Simulation summary

When a neutral Ti antisite on the Hf site in TiHfC2 (R-3m) (28-atom cell) is calculated with revPBE, the density of states within about 0.4 eV of the Fermi level is 0.155 states/eV per atom.

When the (100) surface of HfSiSe (P4/nmm) (3.6 Å film) is calculated with r2SCAN (remark: doubtful: it includes the strain energy of another functional's geometry), the surface energy is 1.3 J/m².

We ran PBE+rVV10L on Pb substituting for Ga (site 3 of 4) in Ga2AlP3 (P3m1) (1 in 12) (remark: doubtful) and found that its net spin moment of the cell is 0.250 μB and its largest spin moment on one atom is 0.032 μB.

We ran PBEsol on Sn2NiPtHf2 (R3m) and found that its volume is 20 Å³ per atom.

We ran PBEsol on the (11-20) face of AlInNSb (P3m1) (7.8 Å film) and found that its surface energy is 0.2 J/m².

When the (0001) face of 4H-Ag (P6_3/mmc) (4.8 Å film) is calculated with RPBE, the surface energy is 0.5 J/m². In the lab, Ag (Fm-3m) shows a mean surface energy of 1.14 J/m² (crystal-vapour).

We ran HSE06@PBE on HfSiO4 (F-43m) and found that its calculated widest gap near the Fermi level is 6.458 eV and its calculated gap between filled and empty levels is 6.458 eV. Experimentally, HfSiO4 (amorphous) has a band gap of 6.0 eV.

We ran PBE+D3(BJ) on a sheet of PbSnO2 (P4/nmm) (1 layer) and found that its calculated band gap is 2.5 eV.